Formula & Symmetry & System & Theory & Remark & Result \\
\hline
CH$_{3}$ adsorbed on silicon-terminated IrSi(011) (lattice axes b < a < c) with a precoverage of 7.6 Si per nm² & - & lateral cell area: 1.57 nm² & optB88-vdW//rev-vdW-DF2 & the same calculation in rev-vdW-DF2 missed its lab check on clean surfaces & adsorption energy (negative if bound) -2.75 eV; change in adsorption energy from the clean surface (positive if weaker) -0.10 eV \\
a-InGaO (In:Ga = 1:2) & - & O atom (of those within 4 Å) whose 1s level changes most at an O vacancy holding one H (charge -1; with two electrons trapped on metals) & HSE06 ΔSCF on r2SCAN geometries & not checked against measurements; a learned potential made the glass; without the cell's charged background, about 0.2 eV higher per unit of positive charge; some sites may ionize in a larger cell; some sites aren't minima in HSE06; some sites include a lasting rearrangement of the glass; most sites are probably less stable than at charge +1 & core-level O 1s binding-energy shift (relative to its element's mean in the defect-free film, mean over the 8 sites where it's bonded to 1 In and 2 Ga) -0.10 eV \\
gas-phase formation of WH$_{3}$(CH$_{3}$)$_{3}$ and SiH$_{3}$CH$_{3}$ from WH$_{2}$(CH$_{3}$)$_{4}$ and SiH$_{4}$ via ligand exchange & - & - & CCSD(T)//ωB97X-D3(BJ) & not checked against measurements & reaction enthalpy at 298 K -51.7 kJ/mol \\
elementary step *SiF → *F + *Si on Ir(100) & - & - & optB88-vdW//rev-vdW-DF2 & not checked against measurements & reaction energy (each species adsorbed separately) 1.68 eV \\
oxygen-vacancy–nitrogen complex near the amorphous SiO$_{2}$/amorphous InGaZnO$_{4}$ interface (model no. 2) & - & z = 0.5 Å into amorphous SiO$_{2}$, with z = 0 at interface 2 & HSE06 & one site in one model; shallow levels aren't counted; the passivant doesn't stay bonded at the defect; includes a wider rearrangement of the stack; a more oxidized form may be more stable & stable charge with the Fermi level at the VBM of amorphous InGaZnO4 5 e \\
a-InGaZnO (In:Ga:Zn = 4:1:1) & - & Ga atom (bonded to 4 O at 1.80 to 1.96 Å), pristine, quenched model 6 & r2SCAN & such values missed their lab check; a learned potential made the glass & quadrupole coupling C_Q of ⁷¹Ga 27.8 MHz; field-gradient asymmetry η 0.75 \\
β-Si$_{3}$N$_{4}$(0001) carrying 6.0 NH$_{2}$ and 6.0 NH per nm² and 5.3 nm⁻² of added HCl & - & one impact of a neutral 50 eV Ar atom, normal incidence (θ = 0°), target point 0.1 Å from the highest Si atom, passing 1.22 Å from H 4.1 Å above the top and 0.33 Å from H 3.1 Å above the top, slab held at 0 K, depth below the uppermost host atom (negative values above it) & r2SCAN molecular dynamics & the total energy wasn't well conserved; one trajectory, not a mean & gain in potential energy (at 0.8 fs) -0.01 eV; gain in potential energy (at 5 fs) 0.03 eV; gain in potential energy (at 9.2 fs) 0.64 eV; gain in potential energy (at 13.4 fs) 3.98 eV; gain in potential energy (at 17.7 fs) 10.21 eV; gain in potential energy (at 18.6 fs) 10.68 eV \\
HfC & Fm-3m & Li migration by the interstitial mechanism & r2SCAN & - & Bader charge of Li (at the transition state) 0.78 e; magnetic moment of Li (at the transition state) 0 μB; relaxation volume (at the transition state) 10.7 Å³; shortest Li-C distance (at the transition state) 1.79 Å; shortest Li-Hf distance (at the transition state) 2.02 Å \\